Computed values

vanadium disilicide on top of silicon(111), with S segregation by DFT-r2SCAN -> interfacial energy 1.68 J/m2